DFT results

Zr2TiTe6 [C2/m] / r2SCAN+rVV10 / average Bader volume per Zr atom 14.9 Å³ / average Bader volume per Ti atom 11.2 Å³ / average Bader volume per Te atom 37.8 Å³